Simulation summary

| compound | system | method | work function [eV] |
|---|---|---|---|
| TiSnS<sub>3</sub>Se | freestanding sheet | r²SCAN+rVV10 | 5.99 |